Calculated properties

* Pt₆La₂Si (P-3m1): r2SCAN density 14.53 g/cm^3, E_compound − E_competing phases 42 meV/atom, E_coh per atom 6.26 eV/atom, N(EF) 0.36 per eV per atom
* Zr₄O₅N₂ (C2/m): PBEsol density 5.01 g/cm^3, E_compound − E_competing phases 83 meV/atom
* Ti₆LuC₃O₆ (P-31m): r2SCAN density 5.46 g/cm^3, E_coh per atom 6.99 eV/atom, N(EF) 0.248 per eV per atom
* Sn5As6 (C2/m): r2SCAN density 5.95 g/cm^3, E_compound − E_competing phases 139 meV/atom, E_coh per atom 2.98 eV/atom, N(EF) 0.31 per eV per atom
* Tl₂Zr₄C₂N (R-3m): r2SCAN density 9.11 g/cm^3, E_coh per atom 6.16 eV/atom, N(EF) 0.299 per eV per atom
* W₂ZrHf₂C₅ (R-3m): r2SCAN density 12.63 g/cm^3, E_coh per atom 7.93 eV/atom, N(EF) 0.025 per eV per atom
* Ba3YIn2O4 (P-42m): r2SCAN density 5.74 g/cm^3, E_compound − E_competing phases 54 meV/atom, E_coh per atom 5.07 eV/atom, N(EF) 0.07 per eV per atom
* Bi₂TeS₂ (R3m): r2SCAN+rVV10 density 7.03 g/cm^3, E_compound − E_competing phases 21 meV/atom, E_coh per atom 3.13 eV/atom